Cu3CS4 [I-42m], -0.5% uniaxial strain along [001] by DFT (LDA) (remark: doubtful: the average over energy may be far from the value at the Fermi level itself, and can even change the other way) => density of states within about 0.2 eV of the Fermi level 0.632 states/eV per atom
Mn7PdN2 [P4/mmm] by DFT-r2SCAN (remark: not the ground state; doubtful: the cells may be in different spin or electronic states, so their differences needn't come from the stated change) => density of states within about 0.2 eV of the Fermi level 0.695 states/eV per atom, spin polarisation near the Fermi level 30.11 %, largest spin moment on one atom 3.171 μB
TiSnSe2Te2 [P2/m] by HSE06+D3(BJ) => density of states within about 0.2 eV of the Fermi level 0.238 states/eV per atom
beta-WP2, [001]–[100] shear strain: +4.5% by DFT-r2SCAN => density of states within about 0.2 eV of the Fermi level 0.168 states/eV per atom, energy relative to the unstrained cell 15.36 meV/atom, shear stress 7.338 GPa
Sr2RuAlO6 [Fm-3m], ε_biax = +1% in the (001) plane by DFT-PBEsol (remark: not the ground state) => density of states within about 0.2 eV of the Fermi level 0.297 states/eV per atom, spin polarisation near the Fermi level 12.33 %, largest spin moment on one atom 1.227 μB, energy relative to the unstrained cell 2.145 meV/atom, mean in-plane stress, positive in tension 3.180 GPa
U3RuRh2Sn3 [P-6], ε_biax = +0.5% in the (0001) plane by DFT-r2SCAN => density of states within about 0.2 eV of the Fermi level 0.891 states/eV per atom, spin polarisation near the Fermi level 57.75 %, largest spin moment on one atom 2.128 μB, energy relative to the unstrained cell 0.421 meV/atom, mean in-plane stress, positive in tension 0.782 GPa
WMo5N3 [P3m1] by DFT-PBEsol => density of states within about 0.2 eV of the Fermi level 0.550 states/eV per atom
MnSn [C2/m] by DFT-r2SCAN => density of states within about 0.2 eV of the Fermi level 0.644 states/eV per atom, spin polarisation near the Fermi level -41.03 %, shear modulus (Hill average) 39.48 GPa, Young's modulus (Hill average) 93.81 GPa, largest spin moment on one atom 3.780 μB, Poisson's ratio (Hill average) 0.188
VTiNbS6 [Cm], -2.25% [010] uniaxial strain by DFT (LDA) => density of states within about 0.2 eV of the Fermi level 0.891 states/eV per atom, largest spin moment on one atom 0.001 μB
Y5NiSe4 [I4/m] by DFT-HSE06 => density of states within about 0.2 eV of the Fermi level 0.537 states/eV per atom, elastic constant C11 -774.8 GPa, elastic constant C12 960.8 GPa, elastic constant C13 27.46 GPa, elastic constant C33 178.2 GPa, elastic constant C44 33.61 GPa
Ba2Ni2Al [Immm] by DFT-PBEsol => density of states within about 0.2 eV of the Fermi level 0.808 states/eV per atom
PdTe [F-43m] by optB88-vdW => density of states within about 0.2 eV of the Fermi level 0.909 states/eV per atom, shear modulus (Hill average) 1.47 GPa, Young's modulus (Hill average) 4.38 GPa, energy relative to the P63/mmc structure 232.0 meV/atom, Poisson's ratio (Hill average) 0.489, longitudinal speed of sound in a polycrystal 3.149 km/s
HfZrSbP [P-6m2] by TM => density of states within about 0.2 eV of the Fermi level 0.216 states/eV per atom
MgZrCo2 [Fm-3m] by WC => density of states within about 0.2 eV of the Fermi level 0.419 states/eV per atom, mean Fermi velocity 3.422 10⁵ m/s
TiNi5 [Cmmm], ε_biax = +1.5% in the (001) plane by DFT (LDA) => density of states within about 0.2 eV of the Fermi level 1.049 states/eV per atom
Ce2MnRuSi2 [P-4m2] by DFT-PBEsol => density of states within about 0.2 eV of the Fermi level 1.639 states/eV per atom
Ta2P [I4/mcm] by DFT-HSE06 => density of states within about 0.2 eV of the Fermi level 0.531 states/eV per atom
Ti2TaMn [I4/mmm] by DFT-r2SCAN => density of states within about 0.2 eV of the Fermi level 1.120 states/eV per atom
MnNiGe4 [P4/mmm] by BEEF-vdW => density of states within about 0.2 eV of the Fermi level 0.550 states/eV per atom, spin polarisation near the Fermi level -16.18 %, largest spin moment on one atom 2.951 μB
TaFe3 [Pm-3m] by DFT-PBEsol => density of states within about 0.2 eV of the Fermi level 1.068 states/eV per atom, mean Fermi velocity 3.355 10⁵ m/s, spin polarisation near the Fermi level -39.65 %, shear modulus (Hill average) 87.06 GPa, Young's modulus (Hill average) 233.7 GPa, elastic constant C11 302.9 GPa
Nb2NiBi [P21/m], -0.5% biaxial strain in the (010) plane by AM05 => density of states within about 0.2 eV of the Fermi level 0.852 states/eV per atom
CaEuFe4Si4 [Cmmm], -2% biaxial strain in the (010) plane by DFT-r2SCAN => density of states within about 0.2 eV of the Fermi level 0.581 states/eV per atom, spin polarisation near the Fermi level 61.20 %, largest spin moment on one atom 6.665 μB
PdNiSn2 [P4mm], ε_biax = +4.5% in the (001) plane by DFT-HSE06 => density of states within about 0.2 eV of the Fermi level 0.297 states/eV per atom, mean Fermi velocity 7.796 10⁵ m/s
Fe4PtNi [Cmmm], -0.8% biaxial strain in the (001) plane by DFT-r2SCAN => density of states within about 0.2 eV of the Fermi level 0.757 states/eV per atom, spin polarisation near the Fermi level -63.77 %, largest spin moment on one atom 2.916 μB